Al3GaP2As2 (Pmm2) / PBEsol / v_t (polycrystal): 3.538 km s⁻¹ / Θ_D (elastic): 420.8 K
ordered In0.25Ga0.75Sb (#160) / PBEsol / volume: 30 A^3/atom
ScTaO4 (C2/c), -1.2% biaxial strain in the (001) plane / HSE06 / lowest optical phonon frequency at Γ (imaginary shown as negative): 116.8 1/cm
Ta2CoNi3 (R-3m) / LDA / formation energy: -0.3 eV/atom
InSCl (#11) / rSCAN / calculated E_gap: 2.7 eV
ordered WRu3Al1.5Ga0.5 (#107) / PBEsol / N(E) within ~0.4 eV of E_F: 0.547 states/eV per atom
Ca2HgNBi (#123) / PBEsol / lowest optical phonon frequency at Γ (imaginary shown as negative): 41.94 1/cm
Al4InPtY (#123) / PBEsol (remark: without LO-TO splitting) / ω_max(Γ): 354 1/cm
ZnLi2BrCl3 (#8) / PBEsol / volume: 24 A^3/atom
ordered Cd0.5Hg0.5Te (#122) / PET-OMAD-S (machine-learned potential) / volume: 34 A^3/atom
AlMo3 (#63) / PBEsol (remark: without LO-TO splitting) / ω_max(Γ): 352 1/cm
NbSe3S8 (#5) / HSE06+D3(BJ) / N(E) within ~0.4 eV of E_F: 0.263 states/eV per atom